Calculated properties

[binary-encounter-Bethe (BEB) theory on G0W0 levels//ωB97X-D3(BJ)] gaseous InO, name: indium monoxide (remark: not checked against measurements): Maxwellian electron-impact ionization rate coefficient at Te = 2 eV = 2.4e-16 m³/s, Maxwellian electron-impact ionization rate coefficient at Te = 3 eV = 1.7e-15 m³/s, Maxwellian electron-impact ionization rate coefficient at Te = 5 eV = 9.5e-15 m³/s, Maxwellian electron-impact ionization rate coefficient at Te = 10 eV = 4.4e-14 m³/s
[binary-encounter-Bethe (BEB) theory on G0W0 levels//ωB97X-D3(BJ)] gaseous Ir(EtCp), name: (ethylcyclopentadienyl)iridium (remark: not checked against measurements): Maxwellian electron-impact ionization rate coefficient at Te = 2 eV = 2.7e-15 m³/s, Maxwellian electron-impact ionization rate coefficient at Te = 3 eV = 1.3e-14 m³/s, Maxwellian electron-impact ionization rate coefficient at Te = 5 eV = 5.8e-14 m³/s, Maxwellian electron-impact ionization rate coefficient at Te = 10 eV = 2.3e-13 m³/s
[binary-encounter-Bethe (BEB) theory on G0W0 levels//ωB97X-D3(BJ)] gaseous Sn(SH)3, name: tris(sulfanyl)tin (remark: not checked against measurements): Maxwellian electron-impact ionization rate coefficient at Te = 2 eV = 8.7e-16 m³/s, Maxwellian electron-impact ionization rate coefficient at Te = 3 eV = 6.1e-15 m³/s, Maxwellian electron-impact ionization rate coefficient at Te = 5 eV = 3.4e-14 m³/s, Maxwellian electron-impact ionization rate coefficient at Te = 10 eV = 1.5e-13 m³/s
[binary-encounter-Bethe (BEB) theory on G0W0 levels//ωB97X-D3(BJ)] gaseous TaF2, name: tantalum difluoride (remark: not checked against measurements; a ground state's spin is unsure): Maxwellian electron-impact ionization rate coefficient at Te = 2 eV = 4.9e-16 m³/s, Maxwellian electron-impact ionization rate coefficient at Te = 3 eV = 2.8e-15 m³/s, Maxwellian electron-impact ionization rate coefficient at Te = 5 eV = 1.4e-14 m³/s, Maxwellian electron-impact ionization rate coefficient at Te = 10 eV = 5.8e-14 m³/s
[binary-encounter-Bethe (BEB) theory on G0W0 levels//ωB97X-D3(BJ)] gaseous WMe3, name: trimethyltungsten (remark: not checked against measurements): Maxwellian electron-impact ionization rate coefficient at Te = 2 eV = 1.2e-15 m³/s, Maxwellian electron-impact ionization rate coefficient at Te = 3 eV = 6.7e-15 m³/s, Maxwellian electron-impact ionization rate coefficient at Te = 5 eV = 3.4e-14 m³/s, Maxwellian electron-impact ionization rate coefficient at Te = 10 eV = 1.5e-13 m³/s
[binary-encounter-Bethe (BEB) theory on G0W0 levels//ωB97X-D3(BJ)] gaseous AlMe(dmae), name: (2-dimethylaminoethoxo)(methyl)aluminium (remark: not checked against measurements): Maxwellian electron-impact ionization rate coefficient at Te = 2 eV = 1.4e-15 m³/s, Maxwellian electron-impact ionization rate coefficient at Te = 3 eV = 7.3e-15 m³/s, Maxwellian electron-impact ionization rate coefficient at Te = 5 eV = 3.6e-14 m³/s, Maxwellian electron-impact ionization rate coefficient at Te = 10 eV = 1.6e-13 m³/s
[binary-encounter-Bethe (BEB) theory on Hartree-Fock orbitals with an ωB97M-V threshold] gaseous CoCl2(OH2), name: aquadichlorocobalt (remark: not checked against measurements): Maxwellian electron-impact ionization rate coefficient at Te = 2 eV = 2.1e-16 m³/s, Maxwellian electron-impact ionization rate coefficient at Te = 3 eV = 2e-15 m³/s, Maxwellian electron-impact ionization rate coefficient at Te = 5 eV = 1.4e-14 m³/s
[binary-encounter-Bethe (BEB) theory on G0W0 levels//ωB97X-D3(BJ)] gaseous SnMe3(NHtBu), name: (tert-butylamido)trimethyltin (remark: not checked against measurements): Maxwellian electron-impact ionization rate coefficient at Te = 2 eV = 8e-16 m³/s, Maxwellian electron-impact ionization rate coefficient at Te = 3 eV = 6.2e-15 m³/s, Maxwellian electron-impact ionization rate coefficient at Te = 5 eV = 4e-14 m³/s, Maxwellian electron-impact ionization rate coefficient at Te = 10 eV = 2e-13 m³/s
[binary-encounter-Bethe (BEB) theory on G0W0 levels//ωB97X-D3(BJ)] gaseous MgF(OH), name: fluoro(hydroxo)magnesium (remark: not checked against measurements): Maxwellian electron-impact ionization rate coefficient at Te = 2 eV = 8.6e-17 m³/s, Maxwellian electron-impact ionization rate coefficient at Te = 3 eV = 8.6e-16 m³/s, Maxwellian electron-impact ionization rate coefficient at Te = 5 eV = 6.3e-15 m³/s, Maxwellian electron-impact ionization rate coefficient at Te = 10 eV = 3.6e-14 m³/s
[binary-encounter-Bethe (BEB) theory on G0W0 levels//ωB97X-D3(BJ)] gaseous Ge(hmds)2, name: bis(bis(trimethylsilyl)amido)germanium (remark: not checked against measurements): Maxwellian electron-impact ionization rate coefficient at Te = 2 eV = 1.7e-15 m³/s, Maxwellian electron-impact ionization rate coefficient at Te = 3 eV = 1.4e-14 m³/s, Maxwellian electron-impact ionization rate coefficient at Te = 5 eV = 8.7e-14 m³/s, Maxwellian electron-impact ionization rate coefficient at Te = 10 eV = 4.5e-13 m³/s
[binary-encounter-Bethe (BEB) theory on G0W0 levels//ωB97X-D3(BJ)] gaseous BMe2(NCO), name: (isocyanato)dimethylborane (remark: not checked against measurements): Maxwellian electron-impact ionization rate coefficient at Te = 2 eV = 1.5e-16 m³/s, Maxwellian electron-impact ionization rate coefficient at Te = 3 eV = 1.6e-15 m³/s, Maxwellian electron-impact ionization rate coefficient at Te = 5 eV = 1.3e-14 m³/s, Maxwellian electron-impact ionization rate coefficient at Te = 10 eV = 7.7e-14 m³/s
[binary-encounter-Bethe (BEB) theory on G0W0 levels//ωB97X-D3(BJ)] gaseous HNO, name: nitroxyl (remark: not checked against measurements): Maxwellian electron-impact ionization rate coefficient at Te = 2 eV = 5.7e-17 m³/s, Maxwellian electron-impact ionization rate coefficient at Te = 3 eV = 4.8e-16 m³/s, Maxwellian electron-impact ionization rate coefficient at Te = 5 eV = 3.4e-15 m³/s, Maxwellian electron-impact ionization rate coefficient at Te = 10 eV = 2e-14 m³/s
[binary-encounter-Bethe (BEB) theory on Hartree-Fock orbitals with an ωB97M-V threshold] gaseous Rh(O)H, name: hydridooxorhodium (remark: not checked against measurements): Maxwellian electron-impact ionization rate coefficient at Te = 2 eV = 1.7e-16 m³/s
[binary-encounter-Bethe (BEB) theory on G0W0 levels//ωB97X-D3(BJ)] gaseous SeF6, name: selenium hexafluoride (remark: not checked against measurements): Maxwellian electron-impact ionization rate coefficient at Te = 2 eV = 1.1e-17 m³/s, Maxwellian electron-impact ionization rate coefficient at Te = 3 eV = 2.5e-16 m³/s, Maxwellian electron-impact ionization rate coefficient at Te = 5 eV = 3.6e-15 m³/s, Maxwellian electron-impact ionization rate coefficient at Te = 10 eV = 3.4e-14 m³/s
[binary-encounter-Bethe (BEB) theory on G0W0 levels//ωB97X-D3(BJ)] gaseous TiMe2, name: dimethyltitanium (remark: not checked against measurements): Maxwellian electron-impact ionization rate coefficient at Te = 2 eV = 8.6e-16 m³/s, Maxwellian electron-impact ionization rate coefficient at Te = 3 eV = 4.9e-15 m³/s, Maxwellian electron-impact ionization rate coefficient at Te = 5 eV = 2.4e-14 m³/s, Maxwellian electron-impact ionization rate coefficient at Te = 10 eV = 1e-13 m³/s
[binary-encounter-Bethe (BEB) theory on G0W0 levels//ωB97X-D3(BJ)] gaseous Ru(chd), name: (1,3-cyclohexadiene)ruthenium (remark: not checked against measurements): Maxwellian electron-impact ionization rate coefficient at Te = 2 eV = 2.8e-15 m³/s, Maxwellian electron-impact ionization rate coefficient at Te = 3 eV = 1.4e-14 m³/s, Maxwellian electron-impact ionization rate coefficient at Te = 5 eV = 5.8e-14 m³/s, Maxwellian electron-impact ionization rate coefficient at Te = 10 eV = 2.3e-13 m³/s
[binary-encounter-Bethe (BEB) theory on G0W0 levels//ωB97X-D3(BJ)] gaseous Si(OH)3, name: trihydroxosilicon (remark: not checked against measurements): Maxwellian electron-impact ionization rate coefficient at Te = 2 eV = 2.2e-16 m³/s, Maxwellian electron-impact ionization rate coefficient at Te = 3 eV = 1.6e-15 m³/s, Maxwellian electron-impact ionization rate coefficient at Te = 5 eV = 1e-14 m³/s, Maxwellian electron-impact ionization rate coefficient at Te = 10 eV = 5.5e-14 m³/s
[binary-encounter-Bethe (BEB) theory on G0W0 levels//ωB97X-D3(BJ)] gaseous SnF, name: tin monofluoride (remark: not checked against measurements): Maxwellian electron-impact ionization rate coefficient at Te = 2 eV = 6.7e-16 m³/s, Maxwellian electron-impact ionization rate coefficient at Te = 3 eV = 3.1e-15 m³/s, Maxwellian electron-impact ionization rate coefficient at Te = 5 eV = 1.3e-14 m³/s, Maxwellian electron-impact ionization rate coefficient at Te = 10 eV = 5e-14 m³/s
[binary-encounter-Bethe (BEB) theory on G0W0 levels//ωB97X-D3(BJ)] gaseous Nb(NtBu)Cl, name: (tert-butylimido)chloroniobium (remark: not checked against measurements): Maxwellian electron-impact ionization rate coefficient at Te = 2 eV = 1.2e-15 m³/s, Maxwellian electron-impact ionization rate coefficient at Te = 3 eV = 7.5e-15 m³/s, Maxwellian electron-impact ionization rate coefficient at Te = 5 eV = 4e-14 m³/s, Maxwellian electron-impact ionization rate coefficient at Te = 10 eV = 1.8e-13 m³/s
[binary-encounter-Bethe (BEB) theory on G0W0 levels//ωB97X-D3(BJ)] gaseous RhCp(PF3), name: (cyclopentadienyl)(trifluorophosphine)rhodium (remark: not checked against measurements; a ground state's spin is unsure): Maxwellian electron-impact ionization rate coefficient at Te = 2 eV = 1.4e-15 m³/s, Maxwellian electron-impact ionization rate coefficient at Te = 3 eV = 8e-15 m³/s, Maxwellian electron-impact ionization rate coefficient at Te = 5 eV = 4e-14 m³/s, Maxwellian electron-impact ionization rate coefficient at Te = 10 eV = 1.8e-13 m³/s
[binary-encounter-Bethe (BEB) theory on G0W0 levels//ωB97X-D3(BJ)] gaseous W(C2Me2)(CO)4, name: (2-butyne)tetracarbonyltungsten (remark: not checked against measurements): Maxwellian electron-impact ionization rate coefficient at Te = 2 eV = 1.3e-15 m³/s, Maxwellian electron-impact ionization rate coefficient at Te = 3 eV = 7.8e-15 m³/s, Maxwellian electron-impact ionization rate coefficient at Te = 5 eV = 4.2e-14 m³/s, Maxwellian electron-impact ionization rate coefficient at Te = 10 eV = 2e-13 m³/s
[binary-encounter-Bethe (BEB) theory on G0W0 levels//ωB97X-D3(BJ)] gaseous P(OEt), name: ethoxophosphorus (remark: not checked against measurements): Maxwellian electron-impact ionization rate coefficient at Te = 2 eV = 4.3e-16 m³/s, Maxwellian electron-impact ionization rate coefficient at Te = 3 eV = 2.8e-15 m³/s, Maxwellian electron-impact ionization rate coefficient at Te = 5 eV = 1.6e-14 m³/s, Maxwellian electron-impact ionization rate coefficient at Te = 10 eV = 7.9e-14 m³/s
[binary-encounter-Bethe (BEB) theory on G0W0 levels//ωB97X-D3(BJ)] gaseous NiBr, name: nickel monobromide (remark: not checked against measurements): Maxwellian electron-impact ionization rate coefficient at Te = 2 eV = 3.5e-16 m³/s, Maxwellian electron-impact ionization rate coefficient at Te = 3 eV = 2.4e-15 m³/s, Maxwellian electron-impact ionization rate coefficient at Te = 5 eV = 1.3e-14 m³/s, Maxwellian electron-impact ionization rate coefficient at Te = 10 eV = 5.7e-14 m³/s
[binary-encounter-Bethe (BEB) theory on G0W0 levels//ωB97X-D3(BJ)] gaseous InCl2, name: indium dichloride (remark: not checked against measurements): Maxwellian electron-impact ionization rate coefficient at Te = 2 eV = 3.2e-16 m³/s, Maxwellian electron-impact ionization rate coefficient at Te = 3 eV = 2.7e-15 m³/s, Maxwellian electron-impact ionization rate coefficient at Te = 5 eV = 1.7e-14 m³/s, Maxwellian electron-impact ionization rate coefficient at Te = 10 eV = 8.4e-14 m³/s
[binary-encounter-Bethe (BEB) theory on G0W0 levels//ωB97X-D3(BJ)] gaseous Ti(NHMe)(OMe)3, name: trimethoxo(methylamido)titanium (remark: not checked against measurements): Maxwellian electron-impact ionization rate coefficient at Te = 2 eV = 6.3e-16 m³/s, Maxwellian electron-impact ionization rate coefficient at Te = 3 eV = 4.9e-15 m³/s, Maxwellian electron-impact ionization rate coefficient at Te = 5 eV = 3.2e-14 m³/s, Maxwellian electron-impact ionization rate coefficient at Te = 10 eV = 1.6e-13 m³/s
[binary-encounter-Bethe (BEB) theory on G0W0 levels//ωB97X-D3(BJ)] gaseous WClBr3, name: tribromochlorotungsten (remark: not checked against measurements): Maxwellian electron-impact ionization rate coefficient at Te = 2 eV = 7.7e-16 m³/s, Maxwellian electron-impact ionization rate coefficient at Te = 3 eV = 5.9e-15 m³/s, Maxwellian electron-impact ionization rate coefficient at Te = 5 eV = 3.6e-14 m³/s, Maxwellian electron-impact ionization rate coefficient at Te = 10 eV = 1.7e-13 m³/s
[binary-encounter-Bethe (BEB) theory on G0W0 levels//ωB97X-D3(BJ)] gaseous AsF4, name: arsenic tetrafluoride (remark: not checked against measurements): Maxwellian electron-impact ionization rate coefficient at Te = 2 eV = 2.3e-17 m³/s, Maxwellian electron-impact ionization rate coefficient at Te = 3 eV = 3.4e-16 m³/s, Maxwellian electron-impact ionization rate coefficient at Te = 5 eV = 3.9e-15 m³/s, Maxwellian electron-impact ionization rate coefficient at Te = 10 eV = 3.1e-14 m³/s
[binary-encounter-Bethe (BEB) theory on Hartree-Fock orbitals with an ωB97M-V threshold] gaseous LaMe, name: methyllanthanum (remark: not checked against measurements; its ionization threshold is unsure): Maxwellian electron-impact ionization rate coefficient at Te = 2 eV = 6.6e-15 m³/s
[binary-encounter-Bethe (BEB) theory on G0W0 levels//ωB97X-D3(BJ)] gaseous LaCl3(py), name: trichloro(pyridine)lanthanum (remark: not checked against measurements): Maxwellian electron-impact ionization rate coefficient at Te = 2 eV = 7.6e-16 m³/s, Maxwellian electron-impact ionization rate coefficient at Te = 3 eV = 6.5e-15 m³/s, Maxwellian electron-impact ionization rate coefficient at Te = 5 eV = 4.2e-14 m³/s, Maxwellian electron-impact ionization rate coefficient at Te = 10 eV = 2.1e-13 m³/s
[binary-encounter-Bethe (BEB) theory on Hartree-Fock orbitals with an ωB97M-V threshold] gaseous Nb(iPr)Cl4, name: tetrachloro(isopropyl)niobium (remark: not checked against measurements): Maxwellian electron-impact ionization rate coefficient at Te = 2 eV = 3.4e-16 m³/s, Maxwellian electron-impact ionization rate coefficient at Te = 3 eV = 3.4e-15 m³/s, Maxwellian electron-impact ionization rate coefficient at Te = 5 eV = 2.6e-14 m³/s, Maxwellian electron-impact ionization rate coefficient at Te = 10 eV = 1.5e-13 m³/s
[binary-encounter-Bethe (BEB) theory on G0W0 levels//ωB97X-D3(BJ)] gaseous AlMe(nPr), name: methyl(propyl)aluminium (remark: not checked against measurements): Maxwellian electron-impact ionization rate coefficient at Te = 2 eV = 8.9e-16 m³/s, Maxwellian electron-impact ionization rate coefficient at Te = 3 eV = 5.2e-15 m³/s, Maxwellian electron-impact ionization rate coefficient at Te = 5 eV = 2.8e-14 m³/s, Maxwellian electron-impact ionization rate coefficient at Te = 10 eV = 1.3e-13 m³/s
[binary-encounter-Bethe (BEB) theory on G0W0 levels//ωB97X-D3(BJ)] gaseous TiCpH2, name: (cyclopentadienyl)dihydridotitanium (remark: not checked against measurements): Maxwellian electron-impact ionization rate coefficient at Te = 2 eV = 7.1e-16 m³/s, Maxwellian electron-impact ionization rate coefficient at Te = 3 eV = 4.9e-15 m³/s, Maxwellian electron-impact ionization rate coefficient at Te = 5 eV = 2.8e-14 m³/s, Maxwellian electron-impact ionization rate coefficient at Te = 10 eV = 1.3e-13 m³/s